| formula | space group | system | method | remark | highest Γ-point phonon frequency [1/cm] |
|---|---|---|---|---|---|
| Ag₂Cd | I4/mmm | (001) plane strained biaxially by -0.75% | PET-OMAD-S (machine-learned potential) | without LO-TO splitting | 138 |
| TiSiO4 | F-43m | - | LDA+U | without LO-TO splitting | 1075 |